Within RPBE-D3//r²SCAN+rVV10, ZnEt2 adsorbed on bare rutile GeO2(110) (coverage 0.93 per nm², reacted: split into ZnC2H5 (on O) and C2H5 (on Ge), 1 Zn-C bond opened) (remark: not checked against measurements; depends on the slab's thickness; other products may be lower) is found to have a reactive adsorption energy from the gas (negative if exothermic) of -2.51 eV.
Within ωB97M-V//r²SCAN+rVV10, CO on bare Si(111)-(2×2) featuring adatoms and rest atoms (coverage 0.65 per nm², reacted: its C on 2 Si, inserted into a surface bond, and in the surface 1 Si-Si bond opened) (remark: the same calculation in r2SCAN+rVV10 missed its lab check; other products may be lower) is found to have a reactive adsorption energy from the gas (negative if exothermic) of -0.38 eV.
Within RPBE-D3//r²SCAN+rVV10, ZrCl4 adsorbed on GaAs(110), with one OH on each top Ga and one H on each top As (coverage 0.74 per nm², reacted: split into ZrCl3 (on O) and Cl (on Ga), 1 Zr-Cl bond opened) (remark: not checked against measurements; the surface is metastable, as it has a lower form; other products may be lower) is found to have a reactive adsorption energy from the gas (negative if exothermic) of -1.74 eV.
Within rev-vdW-DF2, GeH4 adsorbed on bare Ti(0001) (coverage 0.84 per nm², reacted: split into GeH (on Ti) and 3 × H (on Ti), 3 Ge-H bonds opened) (remark: the same calculation in r2SCAN+rVV10 missed its lab check; the program warned about an electronic state) is found to have a reactive adsorption energy from the gas (negative if exothermic) of -5.11 eV.
Within r²SCAN+rVV10, BCl3 adsorbed on the clean Ni(100) surface (coverage 1.04 per nm², reacted: split into BCl (on Ni) and 2 × Cl (on Ni), 2 B-Cl bonds opened) (remark: this method missed its lab check; other products may be lower) is found to have a reactive adsorption energy from the gas (negative if exothermic) of -4.49 eV.
Within vdW-DF2, PH3 adsorbed on the clean Nb(110) surface (coverage 0.81 per nm², reacted: split into P (on Nb) and 3 × H (on Nb), 3 P-H bonds opened) (remark: the same calculation in r2SCAN+rVV10 missed its lab check; other products may be lower) is found to have a reactive adsorption energy from the gas (negative if exothermic) of -3.48 eV.
Within r²SCAN+rVV10, Hf(NMe2)4 adsorbed on fluorinated rutile SnO2(110), with 4.7 terminal F and 4.7 bridging F per nm² (coverage 0.78 per nm², reacted: its Hf on 2 F, rearranged, and in the adsorbate 1 N-N bond formed) (remark: not checked against measurements; electrons probably enter the slab's conduction band, so it's sensitive to the cell and method; depends on the slab's thickness; other products may be lower) is found to have a reactive adsorption energy from the gas (negative if exothermic) of -3.29 eV.
Within r²SCAN+rVV10, N2O adsorbed on W(110), with half a layer of O in threefold hollows (2×1) (coverage 0.88 per nm², reacted: split into N2 (on W) and O (on W), 1 N-O bond opened) (remark: not checked against measurements; other products may be lower) is found to have a reactive adsorption energy from the gas (negative if exothermic) of -4.84 eV.
Within HSE06-D3//r²SCAN+rVV10, BCl3 adsorbed on a fluorinated α-Al2O3(0001) surface bearing 5.1 terminal F/nm² and 5.1 bridging F/nm² (coverage 0.73 per nm², reacted: split into BCl2 (on F) and Cl (on Al), 1 B-Cl bond opened) (remark: not checked against measurements; other products may be lower) is found to have a reactive adsorption energy from the gas (negative if exothermic) of -0.90 eV.
GaMe3 adsorbed on bare tetragonal W2N(001), of the β-Mo2N type (coverage 0.68 per nm², reacted: split into GaCH3 (on W) and 2 × CH3 (on W), 2 Ga-C bonds opened) was studied in rev-vdW-DF2 (remark: the same calculation in r2SCAN+rVV10 missed its lab check; the surface is metastable, as it has a lower form; other products may be lower), where its reactive adsorption energy from the gas (negative if exothermic) equals -3.14 eV.
F2 adsorbed on bare AlN(10-10) (coverage 1.08 per nm², reacted: split into 2 × F (on Al), 1 F-F bond opened) was studied in RPBE-D3//r²SCAN+rVV10 (remark: not checked against measurements), where its reactive adsorption energy from the gas (negative if exothermic) equals -6.37 eV.
adsorbed HBr on β-Si3N4(0001) with surface Si–H and NH densities of 6.0 and 6.0 nm⁻² (coverage 0.67 per nm², reacted: split into Br (unbound) and H (on N), 1 Br-H bond opened) was studied in HSE06-D3//r²SCAN+rVV10 (remark: not checked against measurements; other products may be lower), where its reactive adsorption energy from the gas (negative if exothermic) equals -0.79 eV.
Within r²SCAN+rVV10, MoOCl4 on clean Ge(100)-p(2×2) with buckled dimers (coverage 0.78 per nm², reacted: split into MoOCl3 (on Ge) and Cl (on Ge), 1 Mo-Cl bond opened) (remark: this method missed its lab check; other products may be lower) is found to have a reactive adsorption energy from the gas (negative if exothermic) of -2.95 eV.
Within RPBE-D3//r²SCAN+rVV10, SiH2I2 adsorbed on fluorinated bixbyite Y2O3(111), with 3.1 bridging F per nm² (coverage 0.52 per nm², reacted: split into SiH2I (on O and Y) and I (on Y), 1 I-Si bond opened) (remark: not checked against measurements; other products may be lower) is found to have a reactive adsorption energy from the gas (negative if exothermic) of -2.80 eV.
Within RPBE-D3//r²SCAN+rVV10, acetylacetone (enol) adsorbed on α-cristobalite SiO2(101) with 4.9 Si-H per nm² (coverage 0.61 per nm², reacted: C5H9O2 (with H from the surface, on Si)) (remark: not checked against measurements; other products may be lower) is found to have a reactive adsorption energy from the gas (negative if exothermic) of -1.17 eV.